Calculated properties

Formula & Space group & System & Functional & Electronic density of states near the Fermi level (within about 0.4 eV) [states/eV per atom] \\
\hline
tetragonal iron cobalt sulfide FeCo2S4 & I41/amd & Cr incorporated on the Fe sublattice (Cr_Fe), sublattice concentration 1/4 & AM05 & 0.799 \\